At the HSE06+D3(BJ) level, CH2N4 (space group P1) shows a calculated energy gap of 6.85 eV.

According to CAM-B3LYP, KRb3AuICl2 (space group Pm) has a calculated energy gap of 6.24 eV.

According to hybrid DFT (HSE06), TaNbSb2O10 (space group Amm2) has a calculated energy gap of 4.92 eV.

According to DFT-PBEsol, Y3RhAl3Ge2 (space group P-62m) has a calculated energy gap of 0.00 eV.

At the GLLB-SC level, GeSi7 (space group Cm) (-0.8% biaxial strain in the (001) plane) shows a calculated energy gap of 0.86 eV.

According to DFT (r2SCAN), Cu2InGaS4 (space group I-4) (on the lattice of Cu2InGaSe4) has a calculated energy gap of 0.23 eV.

At the hybrid DFT (HSE06) level, CsRbPdH4 (space group P-4n2) shows a calculated energy gap of 4.26 eV.

At the hybrid DFT (HSE06) level, LaPbSbO6 (space group P312) (at 20 GPa) shows a calculated energy gap of 4.20 eV.

At the HSE12s level, CuIn3As2S2 (space group P-4m2) shows a calculated energy gap of 0.80 eV.

In experiments on unstrained CdSe (zincblende, F-43m), the band gap is 1.7 eV (300 K). At the optB86b-vdW level, zinc-blende CdSe (space group F-43m) (+3% uniaxial strain along [110]) shows a calculated energy gap of 0.35 eV.

At the hybrid DFT (HSE06) level, YSc2InN4 (space group Pmm2) (+1% biaxial strain in the (010) plane) shows a calculated energy gap of 1.77 eV.

At the rVV10 level, SnReS2Se2 (space group P-6m2) shows a calculated energy gap of 0.00 eV.